- Zr$_4$GaGe$_7$ (space group #5), Pb$_{Ga}$ defect, 1 in 4: r²SCAN+rVV10 density of states within about 0.4 eV of the Fermi energy 0.219 states/eV per atom